Q: What does r2SCAN meta-GGA give for the (100) surface plane of tetragonal SFRO (Sr$_{2}$FeReO$_{6}$) in No. 87 (8.3 Å film) (remark: doubtful)?
A: The largest spin moment on one atom is 3.648 μB.